InGeTe₃ in No. 162, freestanding sheet, 4-layer stack
functional: rVV10
electron affinity χ: 5.09 eV

In₄AlPSb₄ in No. 44, (1 0 0) facet, d_slab = 6.7 Å
functional: PBEsol
electron affinity χ: 4.56 eV

NiO2 in R-3m, sheet, 3 layers
functional: TASK
electron affinity χ: 6.97 eV

Cs2MoOCl5 in I4mm, (100) surface, 3.6 Å film
functional: HSE06
electron affinity χ: 3.70 eV

KCaSbI₆ in No. 149, (112̄0) facet, d_slab = 11.8 Å
functional: HSE06
electron affinity χ: 4.01 eV

Cd₂SnGeAs₄ in No. 82, (1 0 0) facet, d_slab = 9.0 Å
functional: r2SCAN
electron affinity χ: 4.25 eV

GaSe₂, substitutional I on the Se site (2-fold site) in a sheet, 1 of 48 replaced
functional: vdW-DF2
electron affinity χ: 4.79 eV

Sc2O2ClBr, Se substituting for Br in a sheet, 1 in 4
functional: MS-PBEl
remark: doubtful
electron affinity χ: 6.20 eV

In₇GaSe₈, freestanding sheet
functional: HISS
remark: doubtful
electron affinity χ: 4.07 eV

Mg₂Zn₃S₅ in No. 44, (1 0 0) facet, d_slab = 7.7 Å
functional: HISS
electron affinity χ: 2.89 eV

YInV₂O₈ in No. 119, (1 0 0) facet, d_slab = 3.5 Å
functional: r2SCAN+D3(BJ)-ATM
electron affinity χ: 4.81 eV

RbSb2 in C2/m, (110) surface, 8.0 Å film
functional: HISS
electron affinity χ: 2.43 eV

InAlS₂ in No. 12, (1 1 0) facet, d_slab = 15.2 Å
functional: r2SCAN
electron affinity χ: 4.50 eV

Sn₂GeS₂Se₄, substitutional Bi on the Sn site in a sheet, x_Bi = 7.14%
functional: HSE06
electron affinity χ: 5.94 eV

WMoS₂Se₂ in No. 10, freestanding sheet, 2-layer stack
functional: r2SCAN+D3(BJ)
electron affinity χ: 3.69 eV

In₂AlAs₂Sb in No. 119, (1 0 0) facet, d_slab = 8.6 Å
functional: PBEsol
electron affinity χ: 4.03 eV

AlTiTaO₆ in No. 102, (1 0 0) facet, d_slab = 4.6 Å
functional: PBEsol
electron affinity χ: 4.73 eV

HgIn₂PbCl₄ in No. 12, (0 1 0) facet, d_slab = 8.7 Å
functional: PBEsol
electron affinity χ: 3.41 eV

HgSbTeI in No. 8, (0 1 0) facet, d_slab = 10.6 Å
functional: LDA
electron affinity χ: 4.31 eV

Mo₅S₆Se₄ in No. 8, freestanding sheet, 2-layer stack
functional: HSE06+D3(BJ)
electron affinity χ: 4.08 eV

MgZn₃SSe₃ in No. 8, (0 1 0) facet, d_slab = 10.0 Å
functional: r2SCAN+D4
electron affinity χ: 3.36 eV

silver copper sulfide in No. 62, (1 0 0) facet, d_slab = 4.0 Å
functional: r2SCAN+D3(BJ)-ATM
electron affinity χ: 3.14 eV

BaAg₂SiSe₂Te₂ in No. 42, (1 1 0) facet, d_slab = 10.9 Å
functional: rMS-RPBEl
electron affinity χ: 3.40 eV

BaZn2Bi2 in P-3m1, (10-11) surface, 3.6 Å film
functional: r2SCAN
electron affinity χ: 3.63 eV